First-principles data

Task: estimate the r2SCAN+rVV10 result for monoclinic (P21/c) Hf0.5Zr0.5O2 with Al on 3.12% of the cation sites, Ga on 3.12% of the cation sites and compensating vacancies on 1.56% of the O sites (stress-free, one quasi-random Hf15Zr15AlGaO63 cell).
Answer: effective coordination number of Ga 4.8, mean bond length around Ga 1.965 angstrom, effective coordination number of O 3.4 and mean bond length around O 2.117 angstrom

Q: What does rev-vdW-DF2 give for the reaction Ru(dmpd)2* → Ru(CH3C(CH)CHC(CH2)CH3)(dmpd)* + H* on Ru(0001) precovered with 5.0 H per nm² (1.59 nm² cell, dmpd: 2,4-dimethylpentadienyl) (remark: this method missed its lab check on clean surfaces' barriers; the search may have missed a lower arrangement of the layer; the barrier may be too low, as DFT didn't follow the whole path; any barrier to entering the layer is left out; no saddle, as the path falls straight to the products; the top lies below the separated reactants or products)?
A: The apparent activation energy along the proposed path, relative to the reactant in the gas phase is -0.92 eV.

Q: What does harmonic transition-state theory on r2SCAN+rVV10//rev-vdW-DF2 give for the reaction Ir(Cp)* → Ir(cyclo[CCHCHCHCH])* + H* on Al/Ir-terminated IrAl(110) (remark: the same calculation in rev-vdW-DF2 missed its lab check on barriers)?
A: The 200 °C forward rate constant, log10(k/s⁻¹) is 1.8, the 300 °C forward rate constant, log10(k/s⁻¹) is 3.6, the 400 °C forward rate constant, log10(k/s⁻¹) is 4.8 and the base-10 logarithm of the per-site reverse rate constant in s⁻¹ at 300 °C and unit coverages is 4.4.

Q: What does optB88-vdW//rev-vdW-DF2 give for the reaction Al(N(CH3)2)2(EtCp)* → Al(N(CH3)2)(EtCp)* + N(CH3)2* on Al/Ni-terminated NiAl(110) (remark: this method puts whole depositions too far uphill)?
A: The energy of reaction with all species adsorbed separately is 0.20 eV.

Task: estimate the r2SCAN ΔSCF on r2SCAN+rVV10 geometries result for a C atom (in C5H7O; bonded to 3 H and C; one of 2 alike) of reacted acetylacetone (enol) (split into C5H7O (on Si) and OH (on Si)) on bare Si(100), with buckled dimers (p(2×2)) (coverage 0.85 per nm²) (remark: not checked against measurements; other products may be lower).
Answer: initial-state part of the C 1s shift (relative to C bonded to 3 H and C in gaseous Hacac, 1.49 Å from its heavy neighbour) 1.05 eV

Q: What does DFT-r2SCAN give for TaC [Fm-3m] (under [100] uniaxial tensile stress) (remark: this method missed its lab check; in r2SCAN an instability sets in before the peak)?
A: The ideal tensile strength σ_ideal at the first Cauchy stress maximum is 43.1 GPa and the normalised ideal strength σ_id/E is 0.057.

Q: What does ωB97M-V/C-PCM//B3LYP-D4 give for the cleavage of the Ge–Sn bond by aqueous HF2⁻ in the GeH3-SnH3 cluster model of GeSn (reactants plus 3 explicit H2O, etchant conc. 1 M, direct non-adduct route) (remark: this method missed its lab check; the change with temperature is unreliable)?
A: The log10 of the pseudo-first-order Eyring rate constant per bond in s⁻¹ at 80 °C and 1 mol/L etchant is -6.9.

Task: estimate the r2SCAN-D4//PBE0-D3(BJ) result for the gas-phase reaction Fe(C6H6)(cod) → Fe(cod) + C6H6 (cod: 1,5-cyclooctadiene) (remark: not checked against measurements; a ground state's spin is unsure).
Answer: bond dissociation energy at 298 K (as an enthalpy) 199.5 kJ/mol

Task: estimate the transition-state theory on r2SCAN+rVV10 result for the reaction [C6H4N3]* + Mo(CO)6 → [C6H4N3]Mo(CO)5* + CO at a full inhibitor layer of benzotriazole (bound by benzotriazole + NH2* → C6H4N3* + NH3; 3.4 per nm²) on a-Si3N4 with 4.3 NH2/nm² and 4.3 NH/nm² (1.16 nm² surface unit cell, gas-phase pressure of 10 Pa) (remark: not checked against measurements; its edge-sharing tetrahedra may be unusually reactive; one patch of a glass that a learned potential made; other bonds change too; the slab has a lower form; with estimated vibrations).
Answer: log10 of the site-normalised net rate (s⁻¹) at 150 °C, parallel reactions not considered -14.0, log10 of the site-normalised net rate (s⁻¹) at 250 °C, parallel reactions not considered -11.4 and log10 of the site-normalised net rate (s⁻¹) at 350 °C, parallel reactions not considered -9.6

Task: estimate the r2SCAN+rVV10 result for a free-standing (111) film of 6 cation layers cut from polar orthorhombic (Pca21) Hf0.5Zr0.5O2 (polar axis c, Hf and Zr in alternate planes, bare) (remark: this method missed its lab check).
Answer: relaxation of the metal-layer spacing d_1,2 compared with the bulk crystal (first layer on the positive side of the polarization) 0.1 %, relaxation of the metal-layer spacing d_2,3 compared with the bulk crystal (first layer on the positive side of the polarization) 0.5 %, relaxation of the metal-layer spacing d_3,4 compared with the bulk crystal (first layer on the positive side of the polarization) 0.5 %, relaxation of the metal-layer spacing d_4,5 compared with the bulk crystal (first layer on the positive side of the polarization) 0.3 % and relaxation of the metal-layer spacing d_5,6 compared with the bulk crystal (first layer on the positive side of the polarization) 0.0 %

Q: What does r2SCAN ΔSCF on r2SCAN+rVV10 geometries give for a surface Hf atom (bonded to 3 O and 4 F, and to Cl of the adsorbate; 1.8 Å below the adsorbate-free surface's top heavy atom) beside intact adsorbed HfCl4 on fluorinated monoclinic HfO2(-111), with 18.3 F per nm² (coverage 0.76 per nm²) (remark: its lab check passed, but had no case like this; the surface is metastable, as it has a lower form; partly dissociated, with a bond stretched by over 18%; a bond of the surface opens; less sure for a transition metal in a compound)?
A: The initial-state contribution to the Hf 4f7/2 core-level shift relative to the substrate peak is 0.85 eV.

Task: estimate the r2SCAN ΔSCF on HSE06+D3(BJ) geometries result for an Al atom (bonded to 1 F at 1.66 Å and 3 O at 1.74 to 1.81 Å; bonded to the added F; 1.9 Å into the amorphous Al2O3 from the interface) at an O dangling bond (backed by one Al) with F in place of the O (charge 0; 0.8 Å into the amorphous Al2O3 from the interface) in a stack of Al2O3 (amorphous) on MoS2 (monolayer) (remark: atoms' shifts narrowly missed their lab check; one small model of the interface; the frozen core made Al's shifts 12% off in test molecules).
Answer: ΔE_B(Al 2p) referenced to the average line position inside the a-Al2O3 layer without the defect 0.84 eV